- cleavage of the Si–Ge bond by aqueous F⁻ in the SiF3-GeH3 cluster model of SiGe, microsolvated by 3 extra waters, 1 mol/L etchant, associative route, not the most favorable path found: PBE0-D3(BJ)/SMD//B3LYP-D4 (remark: this method missed its lab check; rough, as a constrained structure stands in for a saddle; ωB97M-V's barriers for Ge and SiGe are far above those from measured etch rates) activation free energy at 25 °C (largest rise from the reactants or any earlier minimum) 59.7 kJ mol⁻¹
- the reaction Ir(CH2CHCHCH2)* → Ir* + CH2CHCHCH2* on Ir(211): RPBE//rev-vdW-DF2 (remark: this method puts whole depositions too far uphill) energy change of the surface reaction, each species adsorbed on its own -0.04 eV
- monoclinic gallium oxide, Fe substituting for Ga, lowest-energy structure taken separately for each charge: DFT-HSE06 (remark: the supercell may bias an open shell's anisotropy; not checked against measurements) thermodynamic transition level ε(0/-1) relative to the valence band maximum at a hydrostatic volumetric strain of -1.5% 3.805 eV, thermodynamic transition level ε(0/-1) relative to the valence band maximum at a hydrostatic volumetric strain of +1.5% 3.688 eV, (0/-1) charge transition level above the VBM at -2% biaxial strain in the (001) plane 3.863 eV, (0/-1) charge transition level above the VBM at +2% biaxial strain in the (001) plane 3.503 eV, Fermi level above EV at which the stable charge state changes between 0 and -1, at -1% strain under uniaxial stress along [100] 3.753 eV, Fermi level above EV at which the stable charge state changes between 0 and -1, at +1% strain under uniaxial stress along [100] 3.738 eV
- silanol-terminated α-quartz SiO2(0001) slab (geminal SiOH: 9.7 nm⁻²), surface O atom (bonded to H and Si, and to Mo of the adsorbate; donating an H bond to O; 0.2 Å above the adsorbate-free surface's top heavy atom) beside intact adsorbed MoOCl4, θ = 0.70 nm⁻²: HSE06 ΔSCF on r2SCAN+rVV10 geometries (remark: its lab check passed, but had no case like this) EB(O 1s) (adsorbate-free surface E_vac = 0, calibrated to one experimental line) 538.69 eV, O 1s chemical shift referenced to the substrate's own O 1s line 0.70 eV